Simulation summary

compound, space group, case, functional, result
KMg4Bi3, P4/mmm, -, DFT (r2SCAN), a 4.763 angstrom; unit-cell parameter c 11.27 angstrom; crystallographic density Dx 4.958 g/cm³; mean nearest-neighbour distance 3.046 angstrom
Cd5S6SeZn2, R3m, -2% strain applied along the [0001] axis, DFT (r2SCAN), a 4.106 angstrom; unit-cell parameter c 69.05 angstrom; crystallographic density Dx 4.764 g/cm³; mean nearest-neighbour distance 2.454 angstrom; d_min(Zn–first shell) 2.310 angstrom; distance from zinc to the furthest atom in its first coordination sphere 2.484 angstrom